Computed values

CaZrP$_2$O$_8$ in No. 12 by r²SCAN -> min. optical phonon freq. at Γ (imag. as negative) 37.44 1/cm, mean high-frequency relative permittivity 2.967, isotropically averaged refractive index n(λ → ∞) 1.723
TaWSe$_2$Te$_2$ in No. 187 by r²SCAN+rVV10 -> min. optical phonon freq. at Γ (imag. as negative) 20.66 1/cm
D022 VPt$_3$ in No. 139, uniaxially strained by -0.75% along [110] by GGA-PBEsol -> calculated E$_{gap}$ 0.0 eV
AgCuCdSiSe$_4$ in No. 82 by HSE -> electron effective mass m* 0.14 m_e
Ti$_2$Cu$_3$Ga in No. 166 by r²SCAN+D3(BJ)-ATM -> magnetic moment per atom 0.5 μ_B/atom
CaInN in No. 129 by r²SCAN -> theoretical density 5.120 g/cm3, mean nearest-neighbor separation 2.164 Å, a-axis lattice constant 3.657 Å, lattice parameter c 8.193 Å, average distance from the Ca site to its 5 nearest neighbors 2.544 Å
MgZn$_4$Al$_2$ in No. 12 by GGA-PBEsol -> electrical resistivity at 300 K 9 μΩ·cm
Cs2PbF6 in P-3m1, at 3 GPa by LDA -> average volume per atom 17 A^3/atom
Mg$_3$SnTe$_4$ in No. 121 by r²SCAN -> calculated E$_{gap}$ 1.2 eV
BaZnIn3 in I-4m2 by HSE -> enthalpy of formation -0.4 eV atom⁻¹
ordered In$_{0.5}$Ga$_{0.5}$S in No. 160, biaxially strained by -1% in the (0001) plane by HSE06+D3(BJ) -> calculated E$_{gap}$ 2.2 eV
Ga$_3$AlN$_3$As in No. 160 by r²SCAN -> theoretical density 5.388 g/cm3, mean nearest-neighbor separation 2.015 Å, a-axis lattice constant 6.730 Å, lattice parameter c 8.323 Å, average distance from the As site to its 4 nearest neighbors 2.267 Å
YGaN$_2$ in No. 115, +1% [100] uniaxial strain, lateral dimensions fixed by r²SCAN -> mean nearest-neighbor separation 2.079 Å, shortest Ga–neighbor distance in the first coordination shell 2.025 Å, maximum first-shell Ga–neighbour separation r$_{max}$ 2.037 Å
lead diselenide in No. 140 by GFN1-xTB (tight binding) -> min. optical phonon freq. at Γ (imag. as negative) 35.75 1/cm
niobium iron antimonide in No. 216, biaxially strained by -1% in the (001) plane by r²SCAN (remark: without LO-TO splitting) -> maximum zone-center phonon frequency (no LO-TO splitting) 274 1/cm
InAuNiSn in No. 156 by HSE (remark: without LO-TO splitting) -> maximum zone-center phonon frequency (no LO-TO splitting) 229 1/cm